DFT results

| compound | space group | case | theory | result |
|---|---|---|---|---|
| Cu1 Lu2 O14 S2 Te2 | P-1 | (01-1) face, top layer O, then O, half a plane of S, O, O and Lu, from the bulk band edges | DFT-r2SCAN | EA 7.05 eV |
| Ag2GeO3 | P212121 | Ag and Ge on each other's sites, charge: 0 | DFT-r2SCAN | E_f (close antisite pair) 3.86 eV |
| cubic GaAs | - | Ta substitutional on Ga | r2SCAN with HSE06 band edges | (2+/+) level relative to the valence band maximum 0.17 eV; (2+/+) level's depth below the conduction band minimum 1.18 eV; (+/0) level relative to the valence band maximum 0.53 eV; (+/0) level's depth below the conduction band minimum 0.83 eV |
| α-LaB3O6 | - | (10-1) face, top layer 2 O, then B, from the bulk band edges | DFT-HSE06 | EA 0.34 eV |